Relaxed structures from a DFT study of interstitial Ni at the C core of the basal 90° Shockley partial in SiC (P63mc)

They can include metastable forms and reference structures, such as a clean host or a free molecule. Learned potentials proposed many of the starting structures, and made any amorphous part.

The defect in the dipole's cell (C448NiSi448, charge -2), relaxed in r2SCAN:
897
Lattice="19.5304 -20.1947 -1.4829 17.7455 20.1947 1.5496 0 0 12.3107" pbc="T T T"
Si 5.329 -2.23 -0.057
C 19.074 -17.973 -0.011
Si 20.871 -17.346 -0.004
C 20.962 -15.451 0.012
C 15.676 -15.428 -0.003
Si 17.449 -14.805 0.007
Si 22.756 -14.825 0.02
C 17.492 -12.914 0.023
C 22.803 -12.919 0.037
Si 15.731 -12.281 0.019
Si 21.033 -12.288 0.033
C 10.428 -10.405 0.024
C 15.737 -10.407 0.031
C 21.05 -10.394 0.044
Si 13.965 -9.785 0.029
Si 19.272 -9.766 0.041
C 8.653 -7.928 0.017
C 13.956 -7.916 0.038
Si 10.43 -7.333 0.038
Si 15.714 -7.278 0.044
C 31.809 -5.325 0.034
Si 6.956 -4.797 -0.004
Si 28.182 -4.58 0.038
C 7.031 -2.912 -0.029
C 33.723 -2.819 0.008
C 28.173 -2.605 0.004
Si 31.958 -2.155 -0.012
Si 26.375 -12.312 0.051
C 26.393 -10.394 0.056
Si 24.616 -9.747 0.054
C 19.261 -7.873 0.053
C 24.618 -7.831 0.065
C 29.971 -7.833 0.054
Si 21.03 -7.235 0.061
Si 26.401 -7.181 0.067
C 10.434 -5.49 0.055
C 15.684 -5.409 0.053
C 20.988 -5.346 0.076
C 26.389 -5.259 0.08
Si 12.184 -4.844 0.054
Si 17.425 -4.744 0.068
Si 22.752 -4.695 0.088
C 12.181 -3 0.073
C 17.343 -2.857 0.079
C 22.647 -2.802 0.114
Si 10.46 -2.344 0.107
Si 15.554 -2.246 0.078
Si 20.822 -2.191 0.101
Si 26.234 -2.075 0.129
C 15.4 -0.36 0.064
C 20.614 -0.307 0.117
Si 13.57 0.21 0.069
Si 18.808 0.313 0.096
C 10.485 -0.523 0.226
Si 24.058 0.372 0.186
C 25.85 -0.22 0.295
C 29.612 -0.197 1.31
Si 4.686 0.3 1.434
Si 31.397 0.384 1.436
Si 18.223 -17.337 1.529
C 18.312 -15.445 1.544
Si 14.823 -14.778 1.538
C 7.798 -5.439 1.545
C 4.424 -2.858 1.492
C 30.993 -2.765 1.539
Si 7.891 -2.302 1.526
Si 2.693 -2.21 1.486
Si 34.655 -2.192 1.542
Si 29.207 -2.054 1.505
C 7.905 -0.414 1.468
C 2.868 -0.315 1.453
C 34.853 -0.297 1.506
Si 36.652 0.329 1.525
C 4.879 2.192 1.472
C 31.572 2.273 1.508
Si 6.714 2.784 1.478
Si 33.344 2.879 1.526
Si 28.16 3.026 1.529
C 6.782 4.693 1.509
C 28.172 4.874 1.545
Si 8.595 5.294 1.546
Si 29.941 5.455 1.545
C 8.617 7.225 1.548
C 12.199 9.762 1.55
Si 10.425 10.427 1.544
C 15.796 12.299 1.537
C 21.106 12.295 1.547
Si 17.582 12.925 1.538
Si 12.239 12.964 1.532
C 17.639 14.819 1.522
C 22.922 14.793 1.537
Si 14.093 15.476 1.514
Si 19.431 15.453 1.523
C 19.536 17.349 1.502
Si 17.793 17.992 1.495
C 23.628 -15.466 1.559
Si 20.095 -14.815 1.553
C 14.85 -12.898 1.555
C 20.143 -12.916 1.568
C 25.472 -12.936 1.586
Si 13.086 -12.269 1.554
Si 18.377 -12.288 1.565
Si 23.701 -12.293 1.58
C 13.087 -10.407 1.566
C 18.39 -10.403 1.577
C 23.721 -10.388 1.59
Si 11.313 -9.793 1.566
Si 16.616 -9.775 1.574
Si 21.94 -9.756 1.587
Si 27.288 -9.751 1.598
C 11.31 -7.935 1.575
C 16.603 -7.894 1.585
C 21.934 -7.854 1.599
C 27.296 -7.822 1.603
Si 7.779 -7.303 1.551
Si 13.073 -7.31 1.582
Si 18.363 -7.253 1.594
Si 23.711 -7.211 1.606
Si 29.079 -7.178 1.592
C 13.063 -5.456 1.595
C 18.323 -5.371 1.608
C 23.677 -5.313 1.622
C 29.093 -5.242 1.579
Si 9.569 -4.836 1.583
Si 14.811 -4.801 1.604
Si 20.076 -4.721 1.618
Si 30.922 -4.667 1.569
Si 25.454 -4.647 1.628
C 9.595 -2.986 1.613
C 14.779 -2.943 1.618
C 19.975 -2.83 1.637
Si 13.011 -2.382 1.621
Si 18.169 -2.215 1.629
C 13.062 -0.588 1.636
C 17.986 -0.331 1.634
Si 9.623 0.124 1.647
Si 16.17 0.278 1.634
C 10.249 2.069 1.598
C 15.947 2.177 1.615
C 21.256 2.229 1.632
C 26.426 2.395 1.637
Si 12.275 2.686 1.594
Si 17.701 2.821 1.618
Si 22.988 2.881 1.638
C 12.193 4.616 1.578
C 17.611 4.715 1.599
C 22.921 4.767 1.607
Si 13.995 5.285 1.585
Si 19.373 5.36 1.601
Si 24.661 5.442 1.596
C 13.975 7.208 1.569
C 19.336 7.256 1.582
C 24.642 7.313 1.58
C 29.948 7.323 1.562
Si 12.189 7.84 1.563
Si 17.55 7.868 1.577
Si 22.868 7.907 1.582
Si 28.176 7.934 1.565
C 17.547 9.763 1.56
C 22.859 9.781 1.57
Si 15.77 10.392 1.554
Si 21.091 10.407 1.563
Si 26.399 10.404 1.572
Si 22.882 12.914 1.55
C 25.365 -2.747 1.664
Si 23.504 -2.157 1.66
C 23.238 -0.278 1.71
Si 21.438 0.336 1.665
Ni 11.65 0.534 1.696
Si 26.626 0.549 1.876
Si 28.825 0.551 2.813
Si 5.296 -2.232 3.041
C 5.414 -0.337 3.018
C 32.221 -0.267 2.989
Si 2.019 0.32 3.002
Si 7.192 0.273 3.019
Si 34.015 0.344 3.039
C 2.198 2.212 3.018
C 7.533 2.158 3.049
C 29 2.398 3.048
Si 4.01 2.83 3.023
C 16.878 17.357 3.037
C 19.074 -17.974 3.068
Si 20.869 -17.347 3.078
C 20.962 -15.452 3.092
C 15.676 -15.428 3.075
Si 17.45 -14.805 3.084
Si 22.755 -14.824 3.101
C 17.492 -12.914 3.1
C 22.803 -12.918 3.115
Si 15.731 -12.28 3.097
Si 21.033 -12.288 3.111
Si 26.374 -12.311 3.133
C 10.427 -10.404 3.102
C 15.737 -10.406 3.111
C 21.05 -10.394 3.122
C 26.392 -10.393 3.134
Si 13.965 -9.783 3.11
Si 19.272 -9.766 3.12
Si 24.615 -9.747 3.132
C 8.654 -7.924 3.091
C 13.955 -7.915 3.123
C 19.26 -7.873 3.133
C 24.618 -7.831 3.142
C 29.971 -7.833 3.131
Si 10.426 -7.319 3.109
Si 15.714 -7.28 3.131
Si 21.029 -7.235 3.14
Si 26.401 -7.181 3.144
C 10.427 -5.469 3.12
C 15.685 -5.415 3.148
C 31.809 -5.325 3.111
Si 6.948 -4.791 3.076
Si 12.181 -4.836 3.138
Si 28.182 -4.58 3.116
C 7.005 -2.912 3.058
C 33.724 -2.819 3.085
C 28.173 -2.605 3.082
Si 10.471 -2.311 3.14
Si 31.959 -2.155 3.065
C 34.185 2.235 3.064
Si 9.405 2.723 3.128
Si 30.757 2.945 3.054
C 9.466 4.648 3.106
C 14.915 4.673 3.128
C 20.276 4.737 3.143
C 25.543 4.84 3.136
C 30.803 4.817 3.08
Si 5.903 5.342 3.055
Si 11.282 5.251 3.118
Si 16.69 5.328 3.131
Si 22.028 5.387 3.142
Si 27.296 5.476 3.094
C 11.293 7.193 3.1
C 16.66 7.234 3.115
C 21.995 7.276 3.123
C 27.292 7.336 3.102
Si 14.867 7.841 3.109
Si 9.517 7.852 3.091
Si 20.216 7.886 3.118
Si 25.518 7.929 3.115
C 9.531 9.781 3.083
C 14.874 9.751 3.093
C 20.208 9.772 3.103
C 25.513 9.791 3.111
Si 13.098 10.398 3.086
Si 18.436 10.399 3.096
Si 23.742 10.41 3.106
C 13.123 12.316 3.073
C 18.458 12.297 3.08
C 23.75 12.287 3.093
Si 14.915 12.933 3.072
Si 20.236 12.925 3.082
C 14.969 14.831 3.056
C 20.288 14.814 3.067
Si 22.073 15.442 3.068
Si 16.771 15.458 3.057
C 20.987 -5.346 3.156
C 26.39 -5.259 3.157
Si 17.424 -4.745 3.153
Si 22.752 -4.695 3.166
C 12.179 -2.998 3.155
C 17.342 -2.859 3.17
C 22.646 -2.802 3.194
Si 15.548 -2.251 3.172
Si 20.82 -2.192 3.183
Si 26.234 -2.075 3.206
C 10.452 -0.49 3.156
C 15.392 -0.367 3.187
C 20.61 -0.308 3.2
Si 18.801 0.31 3.182
C 13.223 2.095 3.158
C 18.614 2.205 3.161
C 23.87 2.263 3.183
Si 14.998 2.767 3.15
Si 20.359 2.848 3.166
Si 25.567 2.978 3.173
Si 13.516 0.156 3.251
Si 24.058 0.372 3.263
C 25.85 -0.22 3.371
C 29.613 -0.197 4.387
C 8.005 -0.386 4.503
Si 31.398 0.383 4.513
C 17.962 19.887 4.549
Si 18.221 -17.336 4.607
C 23.623 -15.459 4.645
C 18.311 -15.445 4.622
Si 14.822 -14.778 4.616
Si 20.093 -14.813 4.631
C 14.85 -12.897 4.633
C 20.142 -12.915 4.646
Si 13.085 -12.268 4.632
Si 18.376 -12.288 4.642
C 13.085 -10.406 4.645
Si 11.312 -9.789 4.641
C 11.306 -7.929 4.647
Si 7.78 -7.306 4.625
C 7.798 -5.446 4.614
Si 30.922 -4.667 4.647
C 4.406 -2.868 4.581
C 30.994 -2.765 4.616
Si 7.89 -2.273 4.584
Si 2.679 -2.212 4.574
Si 34.655 -2.192 4.62
Si 29.207 -2.054 4.582
C 2.825 -0.316 4.558
C 34.852 -0.297 4.585
Si 4.615 0.306 4.559
Si 36.65 0.328 4.607
C 4.854 2.198 4.577
C 31.573 2.272 4.585
Si 6.688 2.802 4.594
Si 33.344 2.879 4.603
Si 28.16 3.026 4.607
C 6.772 4.704 4.607
C 28.172 4.874 4.622
Si 8.589 5.295 4.642
Si 29.941 5.455 4.623
C 8.616 7.226 4.633
C 13.971 7.203 4.647
C 29.948 7.323 4.64
Si 12.188 7.837 4.638
Si 28.176 7.934 4.643
C 12.199 9.761 4.626
C 17.546 9.762 4.635
C 22.859 9.782 4.645
Si 10.425 10.427 4.621
Si 15.77 10.391 4.628
Si 21.091 10.407 4.639
Si 26.399 10.406 4.647
C 15.796 12.298 4.613
C 21.105 12.295 4.624
Si 17.581 12.925 4.614
Si 22.88 12.915 4.628
Si 12.239 12.963 4.609
C 17.637 14.819 4.6
C 22.916 14.793 4.615
Si 14.094 15.476 4.591
Si 19.429 15.453 4.601
C 19.533 17.349 4.581
Si 17.79 17.991 4.573
C 25.47 -12.931 4.67
Si 23.699 -12.29 4.659
C 18.389 -10.403 4.655
C 23.72 -10.386 4.668
Si 16.616 -9.774 4.654
Si 21.94 -9.755 4.665
Si 27.288 -9.75 4.676
C 16.603 -7.893 4.669
C 21.934 -7.854 4.677
C 27.296 -7.821 4.68
Si 13.068 -7.299 4.663
Si 18.363 -7.252 4.674
Si 23.711 -7.211 4.683
Si 29.079 -7.177 4.669
C 13.048 -5.442 4.684
C 18.322 -5.37 4.691
C 23.678 -5.313 4.7
C 29.094 -5.241 4.657
Si 9.563 -4.826 4.651
Si 14.789 -4.777 4.684
Si 20.075 -4.72 4.699
Si 25.454 -4.647 4.706
C 9.589 -2.965 4.667
C 14.723 -2.913 4.704
C 19.973 -2.83 4.72
C 25.366 -2.747 4.742
Si 12.939 -2.279 4.709
Si 18.165 -2.212 4.713
Si 23.506 -2.157 4.737
C 17.98 -0.329 4.728
Si 9.858 0.179 4.742
Si 16.158 0.28 4.73
Si 21.441 0.337 4.743
C 10.306 2.068 4.68
C 15.942 2.177 4.693
C 21.258 2.23 4.709
C 26.427 2.395 4.714
Si 12.212 2.627 4.677
Si 17.697 2.821 4.693
Si 22.989 2.881 4.715
C 12.186 4.595 4.656
C 17.609 4.714 4.674
C 22.922 4.767 4.684
Si 13.981 5.274 4.661
Si 19.371 5.36 4.676
Si 24.661 5.442 4.673
C 19.335 7.256 4.658
C 24.642 7.313 4.657
Si 17.549 7.866 4.651
Si 22.868 7.908 4.658
C 12.781 -0.491 4.759
C 23.241 -0.278 4.788
Si 26.627 0.549 4.952
Si 28.826 0.551 5.89
Si 7.242 0.247 6.026
C 19.068 -17.973 6.149
Si 6.942 -4.814 6.142
C 7.002 -2.948 6.11
Si 5.302 -2.244 6.116
Si 31.959 -2.155 6.143
C 5.444 -0.345 6.087
C 32.22 -0.267 6.067
Si 2.005 0.322 6.101
Si 34.014 0.344 6.118
C 7.572 2.14 6.133
C 2.19 2.215 6.106
C 34.184 2.235 6.142
C 29 2.398 6.125
Si 4.001 2.838 6.117
Si 30.757 2.944 6.131
Si 5.898 5.35 6.144
C 13.122 12.317 6.15
Si 14.916 12.933 6.149
C 14.969 14.832 6.134
C 20.283 14.81 6.145
Si 22.065 15.436 6.149
Si 16.771 15.458 6.135
C 16.878 17.357 6.117
Si 20.862 -17.343 6.16
C 15.676 -15.428 6.152
C 20.957 -15.448 6.171
Si 17.449 -14.805 6.162
Si 22.75 -14.819 6.181
C 17.491 -12.913 6.178
C 22.8 -12.914 6.194
Si 15.73 -12.28 6.175
Si 21.031 -12.286 6.189
Si 26.376 -12.309 6.212
C 10.427 -10.404 6.178
C 15.735 -10.406 6.189
C 21.05 -10.393 6.2
C 26.394 -10.392 6.213
Si 13.964 -9.781 6.187
Si 19.272 -9.765 6.198
Si 24.616 -9.746 6.21
C 8.652 -7.928 6.167
C 13.953 -7.911 6.2
C 19.262 -7.873 6.211
C 24.619 -7.831 6.22
C 29.971 -7.831 6.209
Si 10.424 -7.321 6.181
Si 15.71 -7.27 6.208
Si 21.031 -7.234 6.218
Si 26.401 -7.18 6.222
C 10.416 -5.471 6.193
C 15.673 -5.397 6.226
C 20.989 -5.345 6.234
C 26.39 -5.259 6.234
C 31.809 -5.325 6.189
Si 12.154 -4.804 6.215
Si 17.415 -4.737 6.23
Si 22.753 -4.695 6.244
Si 28.183 -4.58 6.193
C 12.098 -2.934 6.244
C 17.32 -2.849 6.249
C 33.724 -2.819 6.164
C 28.174 -2.605 6.159
Si 15.518 -2.229 6.24
Si 13.431 0.22 6.249
C 13.219 2.127 6.224
C 18.618 2.21 6.235
Si 9.463 2.699 6.217
Si 14.997 2.779 6.218
Si 20.361 2.851 6.241
C 9.482 4.635 6.196
C 14.92 4.683 6.204
C 20.277 4.739 6.219
C 25.543 4.84 6.213
C 30.803 4.817 6.157
Si 11.294 5.261 6.189
Si 16.694 5.333 6.205
Si 22.028 5.388 6.218
Si 27.296 5.476 6.171
C 11.295 7.2 6.178
C 16.662 7.238 6.191
C 21.995 7.276 6.199
C 27.292 7.336 6.18
Si 14.871 7.847 6.181
Si 9.519 7.857 6.171
Si 20.216 7.886 6.194
Si 25.519 7.93 6.192
C 9.532 9.784 6.162
C 14.875 9.755 6.167
C 20.207 9.771 6.179
C 25.513 9.791 6.187
Si 13.098 10.4 6.162
Si 18.435 10.399 6.172
Si 23.742 10.409 6.182
C 18.456 12.296 6.156
C 23.749 12.285 6.169
Si 20.234 12.923 6.159
C 22.648 -2.802 6.271
Si 10.335 -2.345 6.268
Si 20.823 -2.19 6.26
Si 26.236 -2.075 6.284
C 15.322 -0.348 6.278
C 20.617 -0.306 6.277
Si 18.812 0.316 6.258
Si 24.061 0.372 6.34
C 23.871 2.264 6.26
Si 25.568 2.978 6.25
C 25.852 -0.22 6.449
C 9.767 -0.539 6.58
C 8.221 -0.538 7.36
C 29.612 -0.197 7.465
Si 7.884 -2.369 7.642
C 2.854 -0.315 7.638
Si 4.665 0.304 7.632
Si 31.397 0.383 7.591
C 17.953 19.887 7.639
Si 18.218 -17.334 7.686
C 23.624 -15.458 7.718
C 18.309 -15.444 7.701
Si 14.822 -14.778 7.693
Si 20.09 -14.811 7.71
C 14.849 -12.898 7.711
C 20.14 -12.914 7.724
C 25.47 -12.932 7.745
Si 13.085 -12.269 7.709
Si 18.375 -12.286 7.72
Si 23.699 -12.289 7.737
C 13.084 -10.406 7.721
C 18.388 -10.401 7.732
C 23.72 -10.386 7.745
Si 11.312 -9.79 7.718
Si 16.615 -9.772 7.73
Si 21.94 -9.755 7.742
C 11.305 -7.929 7.722
C 16.602 -7.889 7.743
Si 7.773 -7.321 7.703
Si 13.064 -7.294 7.735
Si 18.363 -7.25 7.75
Si 29.08 -7.176 7.747
C 7.787 -5.467 7.693
C 29.094 -5.241 7.735
Si 9.557 -4.881 7.745
Si 30.922 -4.667 7.725
C 4.417 -2.872 7.66
C 30.993 -2.765 7.694
Si 2.69 -2.213 7.654
Si 34.653 -2.192 7.7
Si 29.207 -2.054 7.66
C 34.847 -0.297 7.666
Si 36.643 0.33 7.69
C 4.875 2.199 7.652
C 31.572 2.272 7.663
Si 6.721 2.794 7.665
Si 33.343 2.879 7.681
Si 28.16 3.025 7.684
C 6.782 4.701 7.684
C 12.224 4.658 7.735
C 17.614 4.721 7.75
C 28.172 4.874 7.7
Si 8.6 5.293 7.721
Si 14.008 5.309 7.737
Si 29.94 5.455 7.7
C 8.619 7.226 7.711
C 13.983 7.224 7.725
C 19.337 7.258 7.735
C 24.643 7.313 7.734
C 29.948 7.322 7.718
Si 12.194 7.845 7.714
Si 17.552 7.87 7.728
Si 22.868 7.907 7.735
Si 28.176 7.934 7.719
C 12.2 9.766 7.703
C 17.547 9.764 7.713
C 22.858 9.78 7.722
Si 10.426 10.43 7.699
Si 15.77 10.394 7.705
Si 21.089 10.405 7.716
Si 26.399 10.404 7.724
C 15.795 12.299 7.69
C 21.102 12.291 7.701
Si 17.58 12.925 7.692
Si 22.877 12.906 7.705
Si 12.239 12.964 7.687
C 17.636 14.818 7.678
C 22.911 14.78 7.692
Si 14.094 15.476 7.669
Si 19.427 15.451 7.682
C 19.529 17.347 7.667
Si 17.787 17.991 7.657
Si 27.288 -9.748 7.753
C 21.935 -7.854 7.754
C 27.297 -7.819 7.758
Si 23.712 -7.211 7.761
C 13.037 -5.429 7.75
C 18.321 -5.367 7.764
C 23.679 -5.313 7.777
Si 14.772 -4.758 7.758
Si 20.075 -4.719 7.774
Si 25.455 -4.647 7.783
C 9.568 -3.054 7.793
C 14.682 -2.871 7.777
C 19.971 -2.828 7.793
C 25.368 -2.747 7.819
Si 12.886 -2.266 7.783
Si 18.164 -2.207 7.782
Si 23.508 -2.156 7.815
C 12.589 -0.389 7.833
C 17.983 -0.322 7.793
Si 16.166 0.295 7.78
Si 21.447 0.339 7.819
C 10.487 2.103 7.768
C 15.949 2.191 7.762
C 21.259 2.232 7.786
C 26.426 2.395 7.792
Si 12.297 2.745 7.751
Si 17.704 2.829 7.766
Si 22.991 2.882 7.792
C 22.922 4.768 7.761
Si 19.375 5.363 7.752
Si 24.662 5.442 7.751
C 23.244 -0.278 7.865
Si 10.699 0.203 7.954
Si 26.627 0.549 8.031
Si 7.488 0.217 9.002
Si 28.825 0.551 8.968
C 5.586 -0.346 9.112
C 32.218 -0.267 9.145
C 19.07 -17.972 9.224
Si 20.865 -17.342 9.232
C 15.675 -15.428 9.23
C 20.958 -15.448 9.247
Si 17.448 -14.804 9.24
C 8.651 -7.931 9.248
Si 6.947 -4.824 9.227
C 7.018 -2.955 9.203
C 33.722 -2.819 9.242
C 28.173 -2.605 9.237
Si 5.332 -2.24 9.184
Si 31.957 -2.155 9.221
Si 2.016 0.324 9.17
Si 34.011 0.345 9.197
C 7.657 2.122 9.171
C 2.193 2.218 9.179
C 34.182 2.235 9.221
C 29 2.398 9.203
Si 4.007 2.839 9.183
Si 30.756 2.944 9.209
C 30.802 4.817 9.235
Si 5.901 5.348 9.216
Si 27.296 5.476 9.249
Si 9.521 7.863 9.246
C 9.532 9.788 9.239
C 14.877 9.762 9.247
Si 13.099 10.403 9.241
C 13.122 12.318 9.228
C 18.455 12.296 9.235
C 23.744 12.276 9.248
Si 14.916 12.933 9.227
Si 20.234 12.921 9.237
C 14.969 14.831 9.212
C 20.285 14.808 9.224
Si 22.069 15.431 9.227
Si 16.77 15.458 9.214
C 16.875 17.356 9.197
Si 22.751 -14.82 9.256
C 17.491 -12.913 9.256
C 22.8 -12.916 9.271
Si 15.73 -12.28 9.252
Si 21.031 -12.286 9.266
Si 26.376 -12.308 9.285
C 10.428 -10.404 9.256
C 15.735 -10.406 9.264
C 21.05 -10.393 9.277
C 26.394 -10.392 9.29
Si 13.964 -9.782 9.261
Si 19.272 -9.765 9.274
Si 24.616 -9.746 9.287
C 13.953 -7.911 9.269
C 19.262 -7.872 9.286
C 24.619 -7.831 9.298
C 29.971 -7.83 9.287
Si 10.427 -7.335 9.266
Si 15.709 -7.268 9.279
Si 21.031 -7.235 9.294
Si 26.401 -7.18 9.3
C 10.425 -5.492 9.283
C 15.672 -5.39 9.291
C 20.989 -5.345 9.309
C 26.39 -5.259 9.312
C 31.809 -5.325 9.267
Si 12.16 -4.817 9.293
Si 17.417 -4.737 9.301
Si 22.754 -4.695 9.321
Si 28.183 -4.58 9.271
C 12.113 -2.944 9.322
C 17.322 -2.848 9.315
C 22.649 -2.802 9.347
Si 15.525 -2.229 9.308
Si 20.825 -2.189 9.333
C 15.336 -0.345 9.309
Si 13.51 0.259 9.31
Si 18.818 0.318 9.326
C 13.26 2.16 9.293
C 18.621 2.213 9.31
C 23.87 2.264 9.339
Si 9.545 2.693 9.283
Si 15.028 2.803 9.297
Si 20.364 2.853 9.318
Si 25.568 2.978 9.328
C 9.509 4.635 9.264
C 14.935 4.701 9.282
C 20.278 4.741 9.297
C 25.543 4.841 9.291
Si 11.31 5.283 9.268
Si 16.706 5.343 9.285
Si 22.029 5.389 9.296
C 11.3 7.213 9.256
C 16.668 7.245 9.27
C 21.996 7.276 9.277
C 27.292 7.336 9.257
Si 14.878 7.858 9.261
Si 20.217 7.886 9.273
Si 25.519 7.929 9.27
C 20.207 9.771 9.258
C 25.513 9.789 9.265
Si 18.435 10.399 9.25
Si 23.74 10.403 9.26
Si 10.349 -2.379 9.36
Si 26.236 -2.075 9.362
C 20.621 -0.305 9.35
Si 24.061 0.372 9.419
C 25.852 -0.22 9.528
C 9.968 -0.54 9.629
C 8.312 -0.522 10.454
C 29.611 -0.197 10.543
C 4.427 -2.865 10.727
Si 7.931 -2.352 10.724
Si 2.699 -2.21 10.722
Si 29.206 -2.054 10.739
C 2.887 -0.314 10.69
C 34.849 -0.297 10.742
Si 4.718 0.302 10.659
Si 31.396 0.384 10.669
C 4.891 2.196 10.703
C 31.571 2.273 10.742
Si 6.737 2.775 10.704
C 6.79 4.69 10.744
Si 14.093 15.476 10.748
C 19.533 17.346 10.742
Si 17.79 17.991 10.733
C 17.959 19.888 10.713
Si 18.22 -17.335 10.762
C 23.628 -15.464 10.789
C 18.31 -15.444 10.778
Si 14.822 -14.778 10.771
Si 20.092 -14.812 10.787
C 14.85 -12.898 10.788
C 20.141 -12.915 10.802
C 25.472 -12.937 10.817
Si 13.086 -12.27 10.786
Si 18.376 -12.287 10.798
Si 23.701 -12.292 10.812
C 13.086 -10.407 10.798
C 18.389 -10.402 10.809
C 23.721 -10.387 10.823
Si 11.313 -9.794 10.798
Si 16.615 -9.774 10.805
Si 21.94 -9.756 10.82
Si 27.288 -9.749 10.831
C 11.308 -7.936 10.806
C 16.603 -7.892 10.814
C 21.935 -7.854 10.832
C 27.296 -7.82 10.836
Si 7.776 -7.317 10.785
Si 13.07 -7.306 10.809
Si 18.364 -7.252 10.824
Si 23.712 -7.211 10.839
Si 29.079 -7.177 10.825
C 7.794 -5.461 10.778
C 13.052 -5.448 10.819
C 18.323 -5.369 10.837
C 29.093 -5.241 10.813
Si 9.57 -4.882 10.831
Si 14.785 -4.77 10.834
Si 20.076 -4.72 10.849
Si 30.922 -4.667 10.803
C 14.718 -2.885 10.846
C 30.993 -2.765 10.772
Si 34.654 -2.192 10.776
C 12.75 -0.399 10.84
Si 16.183 0.293 10.842
Si 36.646 0.33 10.763
C 10.53 2.108 10.842
C 15.959 2.189 10.839
Si 12.322 2.762 10.832
Si 17.711 2.829 10.846
Si 33.342 2.879 10.76
Si 28.16 3.025 10.762
C 12.237 4.67 10.813
C 17.616 4.722 10.83
C 22.921 4.768 10.84
C 28.172 4.874 10.778
Si 8.603 5.296 10.782
Si 14.017 5.317 10.817
Si 19.377 5.364 10.832
Si 24.661 5.442 10.829
Si 29.94 5.454 10.778
C 8.619 7.228 10.781
C 13.987 7.23 10.802
C 19.338 7.259 10.815
C 24.643 7.313 10.813
C 29.948 7.322 10.795
Si 12.196 7.848 10.795
Si 17.553 7.872 10.808
Si 22.868 7.906 10.814
Si 28.176 7.934 10.797
C 12.201 9.768 10.782
C 17.547 9.766 10.793
C 22.858 9.779 10.802
Si 10.426 10.431 10.777
Si 15.771 10.395 10.786
Si 21.089 10.404 10.795
Si 26.398 10.402 10.804
C 15.796 12.3 10.77
C 21.102 12.29 10.78
Si 17.581 12.925 10.771
Si 22.877 12.904 10.783
Si 12.239 12.965 10.765
C 17.638 14.818 10.756
C 22.914 14.778 10.77
Si 19.429 15.451 10.759
C 23.678 -5.313 10.855
Si 25.455 -4.647 10.861
C 9.602 -3.056 10.886
C 19.975 -2.829 10.866
C 25.367 -2.747 10.897
Si 12.938 -2.281 10.853
Si 18.17 -2.21 10.854
Si 23.507 -2.156 10.892
C 17.991 -0.326 10.855
C 23.242 -0.278 10.943
Si 21.444 0.338 10.897
C 21.257 2.231 10.864
C 26.426 2.395 10.87
Si 22.989 2.882 10.871
Si 10.921 0.21 10.995
Si 26.626 0.549 11.11
Si 28.824 0.551 12.047
Si 7.437 0.235 12.12
C 5.555 -0.341 12.176
C 32.219 -0.267 12.222
Si 2.03 0.322 12.23
C 7.622 2.135 12.231
C 2.201 2.215 12.247
Si 4.016 2.831 12.246
Si 34.012 0.345 12.273
C 34.183 2.235 12.298
C 29 2.398 12.281
Si 9.491 2.706 12.316
Si 30.756 2.944 12.287
C 9.492 4.642 12.323
C 30.802 4.817 12.313
Si 5.905 5.34 12.283
Si 11.297 5.272 12.341
Si 27.296 5.476 12.327
C 11.298 7.206 12.334
C 16.666 7.243 12.349
C 27.292 7.336 12.335
Si 9.519 7.859 12.322
Si 14.875 7.852 12.343
Si 25.519 7.928 12.348
C 9.532 9.785 12.316
C 14.876 9.758 12.328
C 20.207 9.772 12.337
C 25.513 9.789 12.344
Si 13.099 10.401 12.321
Si 18.435 10.4 12.33
Si 23.741 10.405 12.339
C 13.123 12.317 12.307
C 18.457 12.297 12.313
C 23.746 12.279 12.327
Si 14.916 12.933 12.306
Si 20.236 12.923 12.315
C 14.969 14.831 12.29
C 20.288 14.811 12.301
Si 22.073 15.437 12.302
Si 16.771 15.458 12.291
C 16.877 17.356 12.273
C 13.272 2.14 12.365
C 18.616 2.208 12.392
C 23.869 2.264 12.417
Si 15.033 2.794 12.379
Si 20.361 2.85 12.398
Si 25.567 2.978 12.406
C 14.933 4.694 12.362
C 20.276 4.739 12.376
C 25.543 4.84 12.369
Si 16.703 5.34 12.366
Si 22.028 5.388 12.375
C 21.996 7.276 12.357
Si 20.217 7.886 12.353
C 17.969 19.888 13.781
